Crystal & Space group & System & Functional & Remark & Result & measured \\
\hline
monoclinic Mo$_{3}$SSe$_{7}$Ti & Cm & under an applied pressure of 1 GPa & mBEEF & - & near-Fermi-level density of states (DOS, window half-width ≈ 0.4 eV) 0.320 states/eV per atom & - \\
Co3Si2 & P4/mmm & on the lattice of Co3Al2 & GGA-PBEsol & - & net magnetization 0.5 μB per atom & - \\
RbNaPb2P2 & P3m1 & - & HSE & - & computed energy band gap 0.8 eV & - \\
rhombohedral HfNi & R-3m & - & HSE & - & computed energy band gap 0.0 eV & - \\
orthorhombic LaLuO$_{3}$ & - & - & HSE06@PBE & doubtful: a single step from semilocal orbitals may not be sound here & computed energy band gap 7.5 eV & optical gap = 5.6 eV (perovskite) \\
rhombohedral As$_{4}$Ga$_{5}$Sb & R-3m & - & DFT-LDA & doubtful: it includes the strain energy of another functional's geometry & formation enthalpy 0.0 eV/atom & - \\
tetragonal CdMnSi & P4/nmm & - & GGA-PBEsol & - & net magnetization 0.0 μB per atom & - \\
monoclinic C$_{16}$H$_{28}$N$_{2}$S$_{2}$Zn & C2 & - & BEEF-vdW & - & m$_{h}$* (harmonic average over directions) 3.370 m0 & - \\
tetragonal AsCr & I4$_{1}$md & lattice parameters set to VAs values & r²SCAN & - & nearest-neighbor distance averaged over all atoms 2.487 angstrom; average Cr-site bond length (6 nearest neighbors) 2.493 angstrom & - \\
rhombohedral HS$_{2}$V & R3m & - & rMS-RPBEl & - & m$_{h}$* (harmonic average over directions) 2.700 m0 & - \\
orthorhombic Cs$_{3}$O$_{4}$Sb & Imm2 & - & HSE06+BSE & - & E$_{b}$ (lowest direct exciton) 1.398 eV; first bright exciton energy E$_{X}$ 3.615 eV; index of refraction at 589 nm (excitons included) 1.829 & - \\
cubic IrNbPb & F-43m & - & r²SCAN & - & Voigt–Reuss–Hill shear modulus 60.26 GPa; Young's modulus (Voigt–Reuss–Hill average) 161.9 GPa; elastic constant C$_{11}$ 253.8 GPa; elastic constant C$_{12}$ 131.5 GPa; elastic constant C$_{44}$ 59.67 GPa & - \\
orthorhombic Rb$_{2}$Sb$_{2}$Si & Ibam & - & BEEF-vdW & - & formation enthalpy -0.3 eV/atom & - \\
rhombohedral In$_{6}$O$_{12}$W & R-3 & +2.4% biaxial strain parallel to (10-10) & HSE & - & computed min. direct gap 3.582 eV; E$_{strain}$ 10.32 meV atom⁻¹; mean in-plane stress σ$_{∥}$ (positive = tensile) 5.534 GPa & - \\
tetragonal Al$_{8}$Fe$_{4}$Hf & I4/mmm & under an applied pressure of 5 GPa & DFT-LDA & - & net magnetization 0.3 μB per atom & - \\
tetragonal FeInRh$_{2}$ & P4/mmm & magnetic ordering: 120° spiral & GGA-PBEsol & - & nearest-neighbor distance averaged over all atoms 2.672 angstrom & - \\
FeNiSe4 & P21/c & - & GGA-PBEsol & - & aggregate shear-wave velocity V$_{S}$ 3.109 km s⁻¹; θ$_{D}$ from the mean sound velocity 408.2 K; spin polarization P close to the Fermi level 0.12 % & - \\
trigonal Al$_{3}$Pt$_{2}$ & P-3m1 & uniaxial strain ∥ [0001]: +2.4%, transverse dimensions constant & MEAM (force field) & - & lowest optical-branch frequency at the BZ center (negative for an imaginary mode) 128.8 cm-1 & - \\
orthorhombic BiIn$_{2}$LaO$_{6}$ & Pmn2$_{1}$ & -0.5% biaxial strain parallel to (010) & GGA-PBEsol & - & onset of the high-absorption region (α ≥ 10/μm) 3.330 eV; reflectance (589 nm) 19.55 %; RI at 589 nm 2.585; imaginary part of the refractive index at 589 nm 0.000; RI at 193 nm 2.005; imaginary part of the refractive index at 193 nm 1.455 & - \\
Sr2Ir & I4/mcm & - & DFT-LDA & - & lowest optical-branch frequency at the BZ center (negative for an imaginary mode) -54.08 cm-1 & - \\
orthorhombic AlO$_{4}$W & Cmmm & -1.5% axial strain in the [010] direction & r²SCAN-L & - & near-Fermi-level density of states (DOS, window half-width ≈ 0.2 eV) 0.170 states/eV per atom & - \\
MoCo3SiGe3 & P1 & - & r²SCAN & - & longest center-to-vertex distance in the Mo coordination polyhedron 2.911 angstrom & - \\
orthorhombic NiP$_{3}$Si$_{2}$ & Imm2 & -3% axial strain in the [001] direction & vdW-DF-C09 & - & near-Fermi-level density of states (DOS, window half-width ≈ 0.2 eV) 0.263 states/eV per atom & - \\
monoclinic La$_{4}$NiPt$_{3}$Sn$_{2}$ & Cm & (010) in-plane biaxial strain of +2%, no out-of-plane cell relaxation & v2-sregTM & - & near-Fermi-level density of states (DOS, window half-width ≈ 0.2 eV) 0.708 states/eV per atom & - \\